{"formula": "polar orthorhombic ZrO2", "xc": "GW (G₀W₀@PBE)", "calculated band gap [eV]": 5.37, "expt.": "ZrO2 (phase not stated): band gap 5.8 eV (gate oxide)"}
{"formula": "Bi2RuFeO6", "sg": "R3", "case": "+1% biaxial strain in the (0001) plane", "xc": "DFT-PBEsol", "remark": "doubtful", "spin polarisation near the Fermi level [%]": 43.55}
{"formula": "SrZrPt2Bi2", "sg": "R3m", "xc": "DFT-PBEsol", "cell length a [angstrom]": 4.670, "lattice parameter c [angstrom]": 23.98, "density [g/cc]": 10.85, "mean nearest-neighbor separation [angstrom]": 2.777, "shortest Sr–X distance (X in the first shell) [angstrom]": 3.050, "maximum distance from Sr to its first-shell neighbors [angstrom]": 3.402}
{"formula": "WMoS2Se2", "sg": "P3m1", "xc": "GFN1-xTB (tight binding)", "volume per atom [A^3/atom]": 18.1}
{"formula": "ZnAl2SiO6", "sg": "P-3m1", "case": "at p = 3 GPa", "xc": "HSE06@PBE", "calculated smallest valence-to-conduction band gap at the same k-point [eV]": 2.705}
{"formula": "intermetallic W2NbAl9", "sg": "P-1", "xc": "MACE-MPA-0 (machine-learned potential)", "remark": "doubtful", "softest optical mode frequency at q = 0 (negative if unstable) [cm-1]": 77.48}
{"formula": "CaHF", "sg": "F-43m", "xc": "DFT-PBEsol", "density [g/cc]": 2.538, "mean nearest-neighbor separation [angstrom]": 2.337, "cell length a [angstrom]": 5.398, "⟨dNN⟩ (Ca site, 8-fold coordination) [angstrom]": 2.337}
{"formula": "Hf4CN3", "sg": "Cmmm", "case": "biaxially strained by +1% in the (001) plane", "xc": "DFT-r2SCAN", "density of states within about 0.2 eV of the Fermi energy [states/eV per atom]": 0.264}
{"formula": "NbSnS2Se2", "sg": "P2/m", "xc": "DFT-PBE", "density of states within about 0.2 eV of the Fermi energy [states/eV per atom]": 0.460}
{"formula": "BiCuSeO", "sg": "P4/nmm", "case": "at p = 5 GPa", "xc": "DFT-r2SCAN", "volume strain εV [%]": -5.055}
{"formula": "TaTi3Si2Ge2", "sg": "Pmmm", "xc": "PET-OMAD-S (machine-learned potential)", "compression modulus [GPa]": 139}
{"formula": "4H-SiC", "sg": "P63mc", "case": "at 5 GPa", "xc": "HSE06@PBE", "calculated band gap [eV]": 3.18, "expt.": "SiC (4H, P63mc) at ambient pressure: band gap 3.3 eV (approximate)"}